Computed values

Compound	Space group	System	Method	Remark	Largest paramagnetic-state d-shell local moment at long times [μ_B]	Maximum equal-time d-shell moment [μ_B]
Fe8Ir	I4/mmm	-	PBEsol+DMFT	-	2.139	2.532
Fe2Ir5Ni2 intermetallic	-	(001) thin film, about 11 Å thick (on the ordered crystal's own axes)	PBEsol+DMFT	not the ground state	2.494	2.757
orthorhombic CoPdPt7 intermetallic	Fmm2	-	PBEsol+DMFT	-	1.779	1.990
monoclinic Sc2FeC2 (scandium iron carbide)	C2/m	Ni replacing Fe (NiFe), 1 in 6	PBEsol+DMFT	-	0.590	1.804